## Sc4AlN5 (C2/m)
r²SCAN+D3(BJ)-ATM results
volume: 10.7 Å³ per atom